Calculations on the Sc-Cu-Pd-Al compound Sc2CuPdAl2 [No. 12] with SevenNet-0 (machine-learned potential) yield a formation energy of -0.66 eV per atom.
Calculations on CdY3C [Pm-3m] with MACE-MPA-0 (machine-learned potential) yield a formation energy of -0.37 eV per atom.
Calculations on the lanthanum cobalt germanide La2CoGe [No. 160] with HSE06 yield a formation energy of -0.36 eV per atom.
Calculations on the Ta-V-Mn-Co compound Ta2VMnCo2 [No. 12] with optB88-vdW (remark: doubtful: it includes the strain energy of another functional's geometry) yield a formation energy of -0.26 eV per atom.
Calculations on the Mg-Pt-In compound MgPtIn [No. 216] with optPBE-vdW yield a formation energy of -0.61 eV per atom.
Calculations on ordered Al0.5In0.5NbO4 [No. 8] with PBEsol yield a formation energy of -2.56 eV per atom.
With MS1, we obtain for YNi4Si [Cmmm] a formation energy of -0.55 eV per atom.
With vdW-DF3-opt2, we obtain for ordered Pt5Sn0.5Ge0.5 [No. 2] a formation energy of -0.15 eV per atom.
With LDA, we obtain for the Rh-Ni compound Rh2Ni3 [No. 71] (remark: doubtful: it includes the strain energy of another functional's geometry) a formation energy of 0.09 eV per atom.
Calculations on the vanadium tantalum niobium carbide VTa3Nb2C6 [No. 156] with revTPSS yield a formation energy of -0.64 eV per atom.
Calculations on FrRbCuAgTe2 [No. 12] with PBEsol yield a formation energy of -0.55 eV per atom.
With r2SCAN, we obtain for the niobium nickel germanide NbNiGe [No. 139] a formation energy of -0.48 eV per atom.